First-principles data

formula & case & theory & remark & W 4f7/2 binding energy (referenced to the Fermi level, calibrated to one measured line) [eV] & XPS chemical shift of W 4f7/2 from the substrate component [eV] & initial-state contribution to the substrate-referenced tungsten 4f7/2 binding-energy shift [eV] & final-state contribution to the W 4f7/2 core-level shift relative to the substrate peak [eV] \\
\hline
W(110) slab with a p(2×1) array of O adatoms in threefold-coordinated hollows (½ monolayer) & surface W atom (bonded to 2 O and 10 W, and to S of the adsorbate; 1.1 Å below the adsorbate-free surface's top heavy atom) beside reacted EtSH (split into C2H5S (on W) and H (on W)), adsorbed at a surface density of 0.88 × 10¹⁴ per cm² & r2SCAN ΔSCF on r2SCAN+rVV10 geometries & its lab check passed, but had no case like this; other products may be lower & 31.88 & 0.49 & 0.58 & -0.09 \\